Crystal & Symmetry & Functional & Remark & Hole effective mass (harmonic mean over directions) [m_e] \\
\hline
Al$_{3}$PAs$_{2}$ & I$\bar{4}$m2 & LDA & - & 0.264 \\
La$_{3}$Au$_{3}$SbP$_{2}$H$_{3}$ & R3 & LDA & doubtful: the gap is so narrow that the bands may be inverted & 0.108 \\
MgHg$_{2}$S$_{3}$ & Cc & r²SCAN & - & 0.389 \\
BaSr$_{2}$Tl$_{4}$O$_{9}$ & R32 & GGA-PBEsol & doubtful: the gap is so narrow that the bands may be inverted & 1.460 \\